DFT results

DFT (PBEsol) predicts that SrZrO₃ (perovskite, 8 f.u.) with Al-for-Zr substitution (×1) and interstitial H (×1) (stress-free P1 cell, most stable ordering found, pseudocubic frame with a ≤ b ≤ c) (remark: not checked against measurements; the cell is polar, so this may be a frozen ferroelectric's response; includes local shifts around the defects) has an ionic polarization from formal charges of 1.2 μC/cm².
rev-vdW-DF2 gives the band of the Si-H stretch of SiH2 bonded to N and O (the lower in wavenumber of 2 such; one mode per cell) at the reacting site before the step O-H* + O-SiH2(NHtBu)* → (O)2SiH2* + tBuNH2 (earlier: SiH2(NHtBu)2 binds at O-H and loses NHtBu as tBuNH2) on amorphous InGaZnO4 with 6.9 OH per nm² (1.2 nm² cell) (remark: not checked against measurements; one small patch, and a learned potential made the glass) an infrared intensity (per cell, field normal to the surface) of 26 km/mol.
DFT (r2SCAN) predicts that a Ga atom (bonded to 5 O; 2.92 Å from the defect) at interstitial H (charge -1; as a hydroxyl; nearest metals Ga at 2.3 Å, Ga at 2.5 Å, Ga at 2.5 Å, Ga at 2.9 Å and In at 3.3 Å) in amorphous phase of In-Ga-Zn-O with 1:4:1 cation stoichiometry (remark: such values missed their lab check; a learned potential made the glass; metals trap two of the electrons, and in HSE06 such forms are almost never as stable as charge +1; includes a lasting rearrangement of the glass) has a quadrupole coupling C_Q of ⁷¹Ga of -19.9 MHz and a field-gradient asymmetry η of 0.30.
r2SCAN+rVV10 predicts that one CO2 molecule in amorphous GeS₂ network (static geometry at the minimum-energy site of one simulation cell, centre 3.4 Å from the closest atom of the guest-free glass, closest contact O···S = 3.19 Å) (remark: a learned potential made the glass) has a harmonic wavenumber of the guest with the glass held still (highest mode) of 2400 cm-1, a harmonic wavenumber of the guest with the glass held still (2nd highest mode) of 1350 cm-1, a harmonic wavenumber of the guest with the glass held still (3rd highest mode) of 630 cm-1, a harmonic wavenumber of the guest with the glass held still (4th highest mode) of 630 cm-1, a harmonic wavenumber of the guest with the glass held still (5th highest mode) of 90 cm-1 and a harmonic wavenumber of the guest with the glass held still (6th highest mode) of 60 cm-1.
DFT (PBEsol) predicts that wurtzite AlN with In on 8.33% of the cation sites and Gd on 8.33% of the cation sites (stress-free, one quasi-random Al40In4Gd4N48 cell, lowest unconstrained path found for polarization reversal in 48 formula units) (remark: not checked against measurements) has a switching barrier of 81.8 meV per formula unit.
hybrid DFT (HSE06) predicts that O vacancy in the vicinity of the a-In₂O₃/a-HfO₂ interface (site in the amorphous In₂O₃ film, 0.6 Å off interface 1, bonds to 1 hafnium and 2 indium) (remark: one site in one model; one charge is only metastable; the glass itself may hold the carrier; a lower state of another sort isn't counted; a lower structure may be missing; this method missed its lab check; includes rebonding) has a mass-weighted displacement ΔQ between the charge states (+2/0) of 14.1 amu^½ Å.
HSE06-D3(BJ)//r2SCAN+rVV10 gives the reaction O-Al(NMe2)2* + NH3 → O-Al(NH2)(NMe2)* + HNMe2 (co-reactant's ligand exchange; following O-H* + Al(NMe2)3 → O-Al(NMe2)2* + HNMe2; the grafted Al is bonded to one O and one OH of the surface) on SiO₂(101) (α-cristobalite, 4.9 single silanols/nm²) (in-plane supercell area of 1.63 nm²) (remark: r2SCAN+rVV10 missed its lab check on barriers; a higher saddle may lie on the way; the saddle covers only a later part of the step) an activation barrier (from the adsorbed state) of 0.03 eV and a transition-state energy (relative to the separated reactants) of -0.92 eV.
DFT-LDA gives an antiparallel bilayer of CdI2-type ZnCl2 on GaS in AbbA CbA stacking (registry given bottom first, anions in caps, strained to a shared lattice constant a) (remark: not checked against measurements) a valence band maximum relative to the vacuum above of -6.313 eV and a conduction band minimum relative to the vacuum above of -3.895 eV.
PBEsol on HSE06 geometries gives Te at the O position (Te(O)) in wurtzite ZnO (charge +1, spin 1/2, about C1 symmetry, nucleus: O with 4 Zn at 1.95 to 2.01 Å, 3.18 Å from the atom with the most spin) an isotropic ¹⁷O hyperfine coupling a of -19.1 MHz, an axial ¹⁷O hyperfine coupling b (A∥ = a + 2b) of -14.0 MHz, a quadrupole coupling eQVzz/h of ¹⁷O of -1.24 MHz and a net spin on the atom (in its Voronoi cell) of 0.091 electrons.
HSE06 on r2SCAN+rVV10 geometries predicts that ZrO₂ (polar orthorhombic, No. 29) doped with Sc and Mo on 6.25% and 3.12% of the cation sites respectively (fully relaxed, one Zr₂₉Sc₂MoO₆₄ SQS, uniform switching through the tetragonal P4_2/nmc structure) (remark: not checked against measurements) has a switching barrier of 29.2 meV per formula unit.
LAK ΔSCF on r2SCAN geometries predicts that a Zn atom (neighbours O at 1.84, 1.87 and 1.96 Å; nearest metal Zn at 2.79 Å) in amorphous phase of In-Ga-Zn-O with 1:2:1 cation stoichiometry (undefected host, quenched structure no. 8) (remark: not checked against measurements; a learned potential made the glass) has a core-level Zn 2p binding-energy shift (relative to its element's mean in the defect-free film) of 0.10 eV.
DFT (r2SCAN) predicts that C interstitial near the interface of SiO₂ on both c-plane faces of 4H-SiC (model no. 3) (0.6 Å into the amorphous SiO2 from interface 2, the C face, (000-1), of 4H-SiC against SiO2, bonded to 1 C + 1 O at charge +2, bonded to 1 C + 1 H + 2 Si at charge -2, Fermi level at the VBM of 4H-SiC, against graphite) (remark: one site in one model; includes a wider rearrangement of the stack; the defect moves or rebonds away from this site; not converged with the cell's size; not checked against measurements) has a formation energy (charge +1) of 2.31 eV.
r2SCAN-D4/SMD//B3LYP-D4 with no outer waters and a literature proton hydration energy gives the aqueous equilibrium [Ru(CH2N5)(H2O)5]⁺ ⇌ [Ru(CH2N5)(OH)(H2O)4] + H⁺ (ligand, in any protonation state: 5-aminotetrazolate) (remark: the same calculation in ωB97M-V/SMD missed its lab check; the method's mean absolute error on like measurements is 4.0 log units) a pKa at 25 °C of 10.1.
DFT (r2SCAN) gives interstitial Pd (Pdᵢ) diffusion in θ-Al₂O₃ (path: the lowest for long-range travel along one line, charge 0) (remark: not checked against measurements) a migration barrier of 0.29 eV, a migration volume (positive if pressure raises the barrier) of -1.2 Å³, a slope of the migration barrier with tensile biaxial strain in the (001) plane of 13 meV/% and a slope of the migration barrier with tensile strain under uniaxial stress along [100] of -4 meV/%.
r2SCAN with semicore states gives a Zn atom (bonded to 3 O at 1.87 to 1.93 Å) in amorphous ternary oxide containing indium and zinc in a mole ratio of 1 to 1 (undefected host, quenched structure no. 5) (remark: such values missed their lab check; a learned potential made the glass) a quadrupole coupling C_Q of ⁶⁷Zn of 52.9 MHz.
hybrid DFT (HSE06) gives a Si vacancy near the interface of SiO2 on relaxed Si0.25Ge0.75(001) (2.4 Å into the Si0.25Ge0.75 from interface 1, at a site bonded to 2 Ge + 2 Si) (remark: one site in one model; includes a wider rearrangement of the stack; this method missed its lab check) a transition level above valence band of Si0.25Ge0.75 (0/-1) of 0.27 eV, a transition level below conduction band of Si0.25Ge0.75 (0/-1) of 0.56 eV, a transition level above valence band of amorphous SiO2 (0/-1) of 4.63 eV and a transition level below conduction band of amorphous SiO2 (0/-1) of 2.85 eV.